First-principles data

## half-monolayer (2×1) phase of O in triply coordinated sites on Mo(110), surface Mo atom (bonded to O and 10 Mo, and to Cl of the adsorbate; 1.1 Å below the adsorbate-free surface's top heavy atom; one of 2 alike) beside intact adsorbed HfCl4, adsorbate coverage of 0.89 per nm²
r2SCAN on r2SCAN+rVV10 geometries results
remark: at best metastable, as a reacted form is lower
ground-state q_Bader(Mo): 0.39 e
Bader charge of Mo with the core hole (hole charge included): -0.04 e
spread of the Mo 3d5/2 initial-state shifts across like atoms (highest minus lowest): 0.13 eV